Simulation summary

Al-site Sc at the commensurate Al$_3$Sc(111)/TiN(111) heterointerface, N-terminated on the TiN side, one antisite atom per 0.87 nm², 1:4 coincidence of surface cells, 0° rotation, TiN strained by -3.4% and -3.4% by r2SCAN (remark: not checked against measurements; an idealized interface, with no sites tried inside the TiN; the conductor would break within itself first) -> E$_{seg}$,FS (antisite, bulk Al$_3$Sc substitutional site to Al$_3$Sc fracture surface, negative if bound) -0.68 eV